DFT results

Crystal	Space group	System	Theory	Remark	Result
KRb3Pt2H4	P-4m2	-	r2SCAN	-	ε<sub>s</sub> 6.6
rhombohedral InSZr<sub>2</sub>	R3m, No. 160	-	PBEsol	-	volume 20.2 Å³ per atom
monoclinic MgPb<sub>3</sub>Sn<sub>2</sub>Te<sub>6</sub>	C2/m, No. 12	-	r²SCAN+rVV10	-	computed band-gap energy 0.71 eV
HgPb3S2Se2	Pmm2	-	HISS	doubtful	computed minimum direct band gap 1.071 eV
orthorhombic NiRuW<sub>2</sub>	Pmm2, No. 25	uniaxial [001] strain of +2%, laterally clamped	r2SCAN	doubtful: the average over energy may be far from the value at the Fermi level itself, and can even change the other way	N(E) within ~0.2 eV of E<sub>F</sub> 0.912 states/eV per atom
monoclinic AuNb	P2<sub>1</sub>/m, No. 11	-	HSE12+SOC	-	computed band-gap energy 0.00 eV
L12 Pd<sub>3</sub>Pt	-	-3% (001) biaxial strain, out-of-plane dimension fixed	PBEsol	without LO-TO splitting	highest Γ-point phonon frequency 260 1/cm
cubic AuInZr	F-43m, No. 216	-	PBEsol	-	volume 22.0 Å³ per atom
monoclinic Al<sub>8</sub>As<sub>4</sub>P<sub>3</sub>Sb	Pm, No. 6	-	PET-OMAD-S (machine-learned potential)	-	enthalpy of formation -0.42 eV atom⁻¹
trigonal As<sub>4</sub>Au<sub>2</sub>Ba<sub>3</sub>Hg<sub>2</sub>	P-3m1, No. 164	-	r2SCAN	-	enthalpy of formation -0.85 eV atom⁻¹
rhombohedral CaGaNi<sub>2</sub>	R-3m, No. 166	-	HSE06	-	N(E) within ~0.2 eV of E<sub>F</sub> 0.501 states/eV per atom; ⟨v<sub>F</sub>⟩ 5.654 10⁵ m/s
Ba3BrCl5	Amm2	-	HSE06+BSE	-	n<sub>BSE</sub>(589 nm) 1.977